KLaTiNbO6 (space group F-43m)
functional: vdW-DF-C09
theoretical bandgap energy: 0.0 eV

VNbS4 (space group P-6m2), -2.4% biaxial strain in the (0001) plane
functional: r2SCAN meta-GGA
theoretical bandgap energy: 0.0 eV

Ru$_{3}$CoGeSi$_{3}$ (space group Pm), on the lattice of CoPt3GeSi3
functional: r2SCAN meta-GGA
theoretical bandgap energy: 0.0 eV

GaSe, nanosheet
functional: HSE06@PBE
theoretical bandgap energy: 3.0 eV

Sc$_{3}$BiN$_{4}$ (space group C2/m)
functional: PBE0
theoretical bandgap energy: 2.1 eV

SnSi4C5 (space group P3m1)
functional: DFT (PBE)
theoretical bandgap energy: 0.9 eV

Al$_{4}$Ba (space group I4/mmm), at 2 GPa
functional: WC
theoretical bandgap energy: 0.0 eV

GaInMn$_{6}$C$_{2}$ (space group P4/mmm), -3% biaxial strain in the (001) plane
functional: DFT (PBE)
theoretical bandgap energy: 0.0 eV

InSc$_{3}$YN$_{5}$ (space group R3m), +3.6% biaxial strain in the (0001) plane, other dimensions held
functional: WC
theoretical bandgap energy: 0.5 eV

ordered In$_{0.5}$Ga$_{0.5}$S (space group R3m), +1% biaxial strain in the (0001) plane
functional: HSE06@PBE
theoretical bandgap energy: 1.4 eV

AlInAsP (space group P3m1)
functional: r2SCAN meta-GGA
theoretical bandgap energy: 1.7 eV

CGeSi$_{14}$ (space group P-42m)
functional: DFT (PBE)
remark: doubtful: the gap is so narrow that the bands may be crossed or inverted
theoretical bandgap energy: 0.1 eV

Sc$_{4}$GeAlC$_{2}$ (space group P-6m2), +3% uniaxial strain along [0001]
functional: r2SCAN meta-GGA
theoretical bandgap energy: 0.0 eV

PtCo$_{2}$Fe$_{3}$ (space group P-3m1), +2.25% shear strain between [11-20] and [0001]
functional: DFT (PBEsol)
theoretical bandgap energy: 0.0 eV

TiAsCl (space group P3m1), +0.5% biaxial strain in the (0001) plane
functional: DFT-LDA
theoretical bandgap energy: 0.5 eV

Sn$_{3}$HfSe$_{6}$S$_{2}$, nanosheet, +0.75% biaxial strain in its plane
functional: r2SCAN meta-GGA
theoretical bandgap energy: 0.7 eV

GeO2 (space group C2/c)
functional: HSE06@PBE
theoretical bandgap energy: 5.2 eV
experimental value: GeO2 (rutile, P42/mnm): band gap = 4.68 eV

WSTe (space group R3m)
functional: PBE+D3(BJ)
theoretical bandgap energy: 0.5 eV

Ti$_{2}$ZrPb$_{3}$O$_{9}$ (space group Cm), +0.5% biaxial strain in the (001) plane
functional: DFT (PBEsol)
theoretical bandgap energy: 2.1 eV

NbZrO4 (space group P-4m2), -0.5% biaxial strain in the (110) plane
functional: DFT (PBE)
theoretical bandgap energy: 0.0 eV

ferroelectric orthorhombic HfO$_{2}$, +0.75% biaxial strain in the (001) plane
functional: HSE06 hybrid DFT
theoretical bandgap energy: 6.0 eV
experimental value: unstrained HfO2 (amorphous): band gap = 5.7 eV (electron energy loss spectroscopy)

AlAs
functional: GW (G₀W₀@PBE)
theoretical bandgap energy: 2.1 eV
experimental value: band gap = 2.2 eV (298 K)

Ga$_{2}$InN$_{3}$ (space group Cmc2$_{1}$)
functional: DFT (PBE)
theoretical bandgap energy: 1.1 eV

WSnO$_{5}$ (space group I4mm), at 10 GPa
functional: r2SCAN meta-GGA
theoretical bandgap energy: 2.3 eV

Hf2ZrTiO8 (space group P2), -1% biaxial strain in the (001) plane
functional: DFT (PBEsol)
theoretical bandgap energy: 3.1 eV

InScMn2O6 (space group P-3m1), no spin
functional: DFT (PBEsol)
theoretical bandgap energy: 0.0 eV

Na$_{2}$HI (space group P4/mmm), at 1 GPa
functional: DFT (PBEsol)
theoretical bandgap energy: 1.0 eV

ordered MoSe$_{0.75}$Te$_{1.25}$ (space group Pm), -2% biaxial strain in the (001) plane
functional: HSE06@PBE
theoretical bandgap energy: 1.2 eV

zinc-blende CdTe (space group F-43m)
functional: HSE06 hybrid DFT
theoretical bandgap energy: 1.2 eV
experimental value: band gap = 1.44 eV (β, 300 K)

cubic perovskite TiCaO$_{3}$
functional: GW (G₀W₀@LDA)
theoretical bandgap energy: 3.5 eV
experimental value: TiCaO3 (Pnma): band gap = 3.5 eV (approximate value)

SnSi$_{5}$C$_{6}$ (space group P3m1)
functional: HSE06@PBE
theoretical bandgap energy: 1.7 eV

In2GaP2As (space group Cm)
functional: r2SCAN+rVV10
theoretical bandgap energy: 0.3 eV